Simulation summary

[Boltzmann equation in the hybrid HSE06, with Pb's mass set to 87.6] rhombohedral La2 Ni2 O12 Pb1 Ru2 Sr1 in R3, #146, temperature: 300, mass of: Pb, mass: 87.6 (remark: without scattering by spins): κ_L along b at room temperature (BTE, HSE06, one element's mass modified) = 1.17 W m⁻¹ K⁻¹, HSE06 phonon thermal conductivity in the c direction at room temperature from the Boltzmann transport equation with the mass of one atomic species changed = 1.14 W m⁻¹ K⁻¹
[Boltzmann equation in the hybrid HSE06, with Te's mass set to 183.8] orthorhombic Ba2 Cu1 O6 Te1 in Cmc2_1, #36, temperature: 300, mass of: Te, mass: 183.8 (remark: without scattering by spins): κ_L along b at room temperature (BTE, HSE06, one element's mass modified) = 1.50 W m⁻¹ K⁻¹, HSE06 phonon thermal conductivity in the c direction at room temperature from the Boltzmann transport equation with the mass of one atomic species changed = 1.81 W m⁻¹ K⁻¹